crystal	space group	system	method	remark	result
clean W(110)	-	reaction [C8H17O3P]H* + HfCp(NMe2)3 → [C8H17O3P]Hf(C5H5)(NMe2)2* + HNMe2 (HfCp(NMe2)3 = (cyclopentadienyl)tris(dimethylamido)hafnium) at a full inhibitor layer of octylphosphonic acid (bound by OctPO3H2 → PC8H18O3* + ½ H2; 5.4 per nm²), less one molecule per cell,, cell footprint 1.48 nm², gas pressure set to 10 Pa	transition-state theory on r2SCAN+rVV10	not checked against measurements; from a constrained structure, not a true saddle; the reference layer relaxed to a lower form; with estimated vibrations	Arrhenius activation energy referenced to the adsorbed state at 250 °C 7.24 eV; base-10 logarithm of the Arrhenius A factor for reaction from the adsorbed precursor state in s⁻¹ at 250 °C 8.2; log k (base 10, k in s⁻¹) for the surface reaction from the adsorbed state at 250 °C -61.5; log10 of the reactive uptake coefficient at 250 °C -75.2
non-crystalline InGaZnO4	-	In atom (bonded to 4 O and 1 H; to 5 O without the defect; 1.91 Å from the defect) at an O vacancy holding one H (charge +1; as H on metal; the missing O was bonded to 1 In, 2 Ga and 1 Zn; nearest metals Zn at 2.0 Å, Ga at 2.2 Å, In at 2.3 Å, Zn at 3.3 Å and Ga at 3.4 Å)	DFT-r2SCAN	such values missed their lab check, which had only other elements; a learned potential made the glass; includes a lasting rearrangement of the glass	¹¹⁵In NMR quadrupolar coupling parameter C_Q 132 MHz; quadrupolar asymmetry parameter η_Q 0.57
reaction [Mn(H2O)6]³⁺ + Cl⁻ ⇌ [MnCl(H2O)5]²⁺ + H2O in aqueous solution	-	-	PBE0-D3(BJ)/SMD//B3LYP-D4 with no outer waters	the same calculation in ωB97M-V/SMD missed its lab check; the method's mean absolute error on like measurements is 8.8 log units	log10 of the stability constant at 25 °C 17.4
a free-standing (201) film of 12 cation layers cut from antipolar orthorhombic (Pbca) HfO2	-	indexed on a 10.0 × 5.2 × 5.0 Å cell, bare	one-shot HSE06 on r2SCAN+rVV10 orbitals and geometries	not checked against measurements	surface energy per unit area (mean of both faces) 1.59 J m⁻²; E_rel (reference: bulk monoclinic P21/c) 362.4 meV per cation; parent bulk phase energy with the monoclinic (P21/c) bulk set to zero 56.9 meV per cation
C interstitial within a freestanding 2H-MoSe2 monolayer	-	-	DFT-HSE06	the defect holds the carrier little better than the perfect sheet does; the same atoms are lower as another defect; such values missed their lab check	(0/−) thermodynamic transition level above the valence band edge 2.18 eV; (0/−) thermodynamic transition level below the conduction band edge -0.21 eV; position of the 0/-1 defect transition level relative to E_vac -3.54 eV
AlN (wurtzite), Zn content 8.33% and Ti content 8.33% of cation sites	-	(0001) growth plane, -3% biaxial strain, one quasi-random Al40Zn4Ti4N48 simulation cell, free of domain walls	DFT-r2SCAN	not checked against measurements	stress-form piezoelectric constant (e33) 1.04 C m⁻²; stress-form piezoelectric constant (e31) -0.74 C m⁻²; stress-form piezoelectric constant (e15) -0.46 C m⁻²; piezoelectric stress constant e31,f of a clamped thin film -1.05 C m⁻²
the gas-phase dissociation VOF3⁻ → VF3 + O⁻	-	-	ωB97M-V//ωB97X-D3(BJ)	not checked against measurements; unsure, as CCSD(T) disagrees	0 K dissociation energy 6.67 eV
α-Al2O3	R-3c	vacancy of O next to a vacancy of O, charge +1, spin 1/2, about Ci symmetry, nucleus: Al with 5 O at 1.84 to 1.95 Å, with the most spin, mean of 2 alike	DFT-HSE06	the isotropic part lacks core polarization	²⁷Al isotropic hyperfine coupling constant 139 MHz; b(²⁷Al) = (A_∥ − A_iso)/2 11.4 MHz
rhombohedral GeRh3Y2	R-3m	r²SCAN geometry	LAK + Boltzmann transport with a constant mean free path	the same calculation in r2SCAN missed its lab check; so anisotropic that a polycrystal's value can lie far from the mean	low-field ordinary Hall constant at 295 K for a field applied along the a direction (positive if hole-like) -1.52 ×10⁻¹⁰ m³/C; 295 K low-field ordinary Hall coefficient (B along c, electrons negative, holes positive) 3.25 ×10⁻¹⁰ m³/C; ordinary R_H at 295 K (low-field limit, directional average, negative if electron-like) 0.073 ×10⁻¹⁰ m³/C
α-cristobalite SiO2(101) with 4.9 single silanols per nm²	-	RuO4 adsorbed, 1.63 nm² cell	HSE06-D3(BJ)//r2SCAN+rVV10	not checked against measurements	E_ads of the molecule (negative = bound) -0.47 eV
W-O bond breaking by OH⁻(aq) in WO3 modeled as a WO2(OH)-OWO2OH cluster	-	1 further explicit water, etchant at 1 mol/L, hydrolysis	ωB97M-V/SMD//B3LYP-D4	this method missed its lab check; includes the metal's uptake of water; the metal may hold too few waters; with so few waters the separated reactants lie too high, so the etchant seems too reactive; forms with a further bridge, which can be much lower, were left out	reactant complex (RC) electronic energy relative to infinitely separated reactants -178.6 kJ mol⁻¹; electronic activation energy ΔE‡ for breaking the W–O bond, referenced to infinitely separated reactants -166.5 kJ mol⁻¹; electronic energy of the product complex relative to the isolated reactants -168.6 kJ mol⁻¹
OsAl	Pm-3m	H migration by the interstitial mechanism, at the highest saddle for diffusion in three dimensions, H next to 3 Os and 2 Al	DFT-r2SCAN	rough, from a coarse k-mesh	relaxation volume 2.6 Å3